DFT results

With AMSET (r2SCAN's bands fitted to HSE06's, with spin-orbit coupling), we obtain for TiNb3O6 [R-3] a polar optical phonon (POP) fraction of intrinsic hole scattering at 300 K of 86 %, an AMSET peak σS² along the most favorable axis divided by σS² along the least favorable axis at equal p-type doping and 300 K of 21.5, a p-type PF_max (AMSET, best axis, 300 K) of 28.4 μW/(cm K²), an AMSET-predicted p-type electrical conductivity at a carrier density of 10¹⁹ cm⁻³ and T = 300 K of 20 S/cm and a μ_h (p = 10¹⁹ cm⁻³, 300 K, AMSET) of 12 cm²/Vs. Calculations on beta-gallium(II) selenide [P63/mmc] with AMSET without the carriers' screening of phonons (r2SCAN's bands fitted to HSE06's, with spin-orbit coupling) yield a polar optical phonon (POP) fraction of intrinsic hole scattering at 300 K of 87 %, an AMSET peak σS² along the most favorable axis divided by σS² along the least favorable axis at equal p-type doping and 300 K of 5.8, a p-type PF_max (AMSET, best axis, 300 K) of 11.3 μW/(cm K²), an AMSET-predicted p-type electrical conductivity at a carrier density of 10¹⁹ cm⁻³ and T = 300 K of 99 S/cm and a μ_h (p = 10¹⁹ cm⁻³, 300 K, AMSET) of 62 cm²/Vs.